crystal & case & theory & remark & shortest nonbonded distance from adsorbate As to surface H [Å] & largest change in As-H bond length on adsorption [Å] \\
\hline
AsH3/α-cristobalite SiO2(101), surface groups: 2.4 OSiMe3 nm⁻² + 2.4 OH nm⁻² & not dissociated, surface concentration 0.61E14 cm-2 & r²SCAN+rVV10 & one of several forms of this termination & 2.78 & -0.004 \\
AsH3 adsorbed on H-terminated Si(111), with one H on each top Si atom & not dissociated, surface concentration 0.87E14 cm-2 & r²SCAN+rVV10 & - & 2.97 & 0.002 \\
AsH3 on Ge(100)-(2×1) with each dimer atom capped by a single H & not dissociated, surface concentration 0.78E14 cm-2 & r²SCAN+rVV10 & - & 2.93 & 0.005 \\